DFT results

| compound | symmetry | system | theory | result |
|---|---|---|---|---|
| RhNiSi4 | R-3m | (11-20) surface, 7.8 Å film | r²SCAN | work function 5.00 eV |
| MgY2Se3 | - | (001) film, about 9 Å thick (on the ordered crystal's own axes), with Dy for the outermost Y | PBEsol+SOC | density of states within about 0.2 eV of the Fermi level 2.409 states/eV per atom; largest spin moment on one atom 4.284 μB; largest orbital moment on one atom, in size 2.889 μB |